* Zr20Sb12N3Te (P-31m): DFT-r2SCAN bulk modulus K 115 GPa
* Nb2VC3 (P4/nmm): DFT-PBEsol magnetic moment per atom 0.00 μB/atom
* Ba12Zn11PdZr2S28 (Fmm2), (131) surface: DFT-r2SCAN (remark: perhaps lowered by a distortion) specific surface energy 0.56 J m-2
* Ba2MgUO6 (Fm-3m), element: O, face: (1 0 0): DFT-r2SCAN surface oxygen vacancy formation energy 4.21 eV
* Al2PI2Br (I-42d): DFT-r2SCAN E_f -0.82 eV per atom
* SbO(AsO4) (P21/c): r²SCAN+rVV10, averaged at 300 K mean hole effective mass mh* 6.58 m_e
* GdMnBi2 (P4/nmm), neutral Mn vacancy: DFT-r2SCAN change in net magnetic moment per vacancy 3.9 μ_B
* K2Nb5O8 (P4/mmm): DFT-r2SCAN computed energy gap 0.00 eV
* CuTcO4 (Cmcm): DFT-r2SCAN area-weighted mean surface energy from the Wulff construction 0.28 J m-2, percentage area of the main crystallographic form in the equilibrium habit 47 %, ECS flatness 1.1, elongation of the equilibrium crystal shape 1.16, sphericity Ψ of the equilibrium particle shape 0.93, ΔEf (5 nm particle) -1.258 eV per atom
* Mg6MnO8 (Cmcm): DFT-HSE06 magnetic moment per atom 0.00 μB/atom
* Li3Ni2TiO6 (C2): r²SCAN+U largest site-resolved magnetic moment 1.67 μ_B, Js 0.00 T, E(lowest non-FM order) − E(FM) -1 meV per magnetic atom
* W3Mo3Te8 (R3): DFT-r2SCAN bulk modulus K 36 GPa